scalar-relativistic LDA gives the Be–Se pair (neutral atoms, isolated) (zero of energy at infinitely separated atoms, lowest electronic state obtained) (remark: not checked against measurements) a pair potential V(r) at r = 0.1 Å of 9492.3 eV, a pair potential V(r) at r = 0.125 Å of 6581.0 eV, a pair potential V(r) at r = 0.15 Å of 4758.2 eV, a pair potential V(r) at r = 0.2 Å of 2708.2 eV, a pair potential V(r) at r = 0.25 Å of 1690.1 eV and a pair potential V(r) at r = 0.3 Å of 1137.6 eV.
DD-PBE0 on HSE06 geometries predicts that B replacing Si next to B replacing Si (B_Si–B_Si) in α-quartz O2Si (charge -1, spin 1/2, about C1 symmetry, nucleus: O with 1 B at 1.43 Å and 1 Si at 1.59 Å, 2.4 Å from the atom with the most spin) has an isotropic ¹⁷O HFCC of -5.36 MHz, an axial component of the ¹⁷O hyperfine tensor, (A∥ − A_iso)/2 of -4.40 MHz, a ¹⁷O quadrupole coupling constant of -6.60 MHz and an atomic spin population (Voronoi partitioning) of 0.021 electrons.